First-principles data

Task: estimate the GW (G0W0 from r2SCAN) result for AgHg<sub>2</sub>ScSe<sub>3</sub>S (Cm) (at the lattice parameters of AgHg<sub>2</sub>GaSe<sub>3</sub>S).
Answer: calculated smallest direct gap 1.769 eV

Task: estimate the r2SCAN result for bismuth oxytelluride (I4/mmm) (-0.8% biaxial strain parallel to (110)).
Answer: volume 20.1 Å³/atom

Task: estimate the HSE06 result for TiVC<sub>2</sub> (R3m).
Answer: volume 9.5 Å³/atom

Q: What does PBEsol give for NaInS<sub>2</sub> (I-42d)?
A: The energy of formation is -0.87 eV/atom.